beta-Ga2O3 [C2/m], Ni_Ga, octahedral Ga site, charge -1, 2 unpaired electrons, no free-carrier scattering, 1e20 defects/cm³, axes b < c < a | r²SCAN + T-matrix and Boltzmann transport (remark: this method missed its lab check on dopants that give free carriers; the defect's scattering is probably a little low; leaves out scattering by the defect's spin or reorientation) | lattice thermal conductivity κ_lat in the [100] direction at 300 K: 14.0 W/mK | lattice thermal conductivity along the b axis at 300 K: 22.5 W/mK | κ_lat normal to the ab plane at 300 K: 18.1 W/mK
a-InZnO (In:Zn = 1:1), O atom (neighbours Zn at 1.93 Å (which has 4 O), Zn at 1.97 Å (3 O), In at 2.18 Å (5 O), In at 2.34 Å (5 O); 2.77 Å from the defect) at an O vacancy (charge 0; the missing O was bonded to 2 In and 1 Zn; nearest metals Zn at 1.7 Å, In at 1.7 Å, In at 2.1 Å, In at 3.2 Å and In at 3.4 Å), broadened by 1 eV, energy scale aligned to the experimental peak of ZnO | r²SCAN with a full core hole (remark: not checked against measurements; a learned potential made the glass) | X-ray absorption cross-section σ at O K-edge peak 1 of 4: 0.90 Mb | peak absorption cross section at the oxygen K edge (2nd peak out of 4): 0.70 Mb | O K-edge absorption cross section at the 3rd of 4 peaks: 0.82 Mb | oxygen K-edge X-ray absorption cross section at peak 4 of 4: 0.52 Mb
sapphire (Al2O3), Sn_Al, charge -1, atom: Sn with 6 O at 2.16 to 2.40 Å, part of the defect | r²SCAN | ground-state partial charge on tin from Bader analysis: 1.46 e
isolated system of one neutral sodium atom and one neutral copper atom, lowest electronic state found, relative to the separated-atom limit | scalar-relativistic ωB97M-V (remark: not checked against measurements) | pair interaction energy at an interatomic distance of 0.45 Å: 854.5 eV | pair interaction energy at an interatomic distance of 0.5 Å: 625.8 eV | pair interaction energy at an interatomic distance of 0.6 Å: 357.8 eV | pair interaction energy at an interatomic distance of 0.7 Å: 217.5 eV | pair interaction energy at an interatomic distance of 0.8 Å: 134.8 eV | pair interaction energy at an interatomic distance of 0.9 Å: 81.92 eV
interstitial H in amorphous In-Ga-Zn oxide (In:Ga:Zn = 3:1:1) | DD-PBE0 (remark: a learned potential made the glass; not checked against measurements; in r2SCAN it would probably ionise first at some sites) | SD over sites of the lowest one-hop barrier, H moving among the metal atoms, q = -1: 0.30 eV
*CH2NCH decomposition to *CH2 + *HCN over the Ni/Si-terminated (010) facet of NiSi (lattice constants b < a < c) | rev-vdW-DF2 (remark: not checked against measurements) | Δ_rE for separately adsorbed species: -0.22 eV
Ti3SiC2 [P63/mmc], V_Si× | PBEsol on r²SCAN geometries (remark: not checked against measurements) | formation energy relative to bulk Si: 2.48 eV
gaseous TaCl2(NH2), name: amidodichlorotantalum | PBE0-D3(BJ)//ωB97X-D3(BJ) (remark: not checked against measurements; a ground state's spin is unsure) | vertical ionisation energy (VIE): 7.40 eV | IE_ad: 6.86 eV | VEA: 0.75 eV | adiabatic electron affinity (AEA): 0.81 eV | first VDE of the corresponding monoanion: 0.96 eV
hexagonal La2O3 [P-3m1], vacancy of La next to a vacancy of O, charge -2, spin 1/2, on the O site with 4 La at a mean 2.39 Å, about Cs symmetry, nucleus: La with 7 O at 2.37 to 2.73 Å, 6.17 Å from the atom with the most spin | HSE06 (remark: the isotropic part lacks core polarization) | ¹³⁹La isotropic hyperfine coupling constant: 20.1 MHz | axial component T of the ¹³⁹La A-tensor (A∥ = a_iso + 2T): 1.99 MHz
amorphous indium gallium zinc oxide with an atomic ratio of In:Ga:Zn = 5:1:3, In atom (bonded to 6 O; 3.97 Å from the defect) at an O vacancy holding two H (charge +2; as one H on metal and a hydroxyl; the missing O was bonded to 2 In and 1 Zn; nearest metals In at 2.0 Å, In at 2.1 Å, Zn at 2.3 Å, In at 3.2 Å and Zn at 3.3 Å) | r²SCAN (remark: not checked against measurements; a learned potential made the glass; without the cell's charged background, about 0.2 eV higher per unit of positive charge; with the core hole its sign may differ) | In 1s binding energy shift in the initial-state approximation, relative to the In mean in the pristine film: 0.36 eV | In 1s binding energy shift in the initial-state approximation, relative to the same atom without the defect: 0.00 eV
gaseous AcOEt, name: ethyl acetate | CCSD(T)//ωB97X-D3(BJ) (remark: not checked against measurements; the ion is at best metastable) | electron affinity (adiabatic, anion in loosely held pieces): -0.31 eV
the gas-phase reaction SiMe(OH)3 → SiMe(OH)2 + OH | r²SCAN-D4//PBE0-D3(BJ) (remark: not checked against measurements) | BDE at 298 K: 542.7 kJ mol⁻¹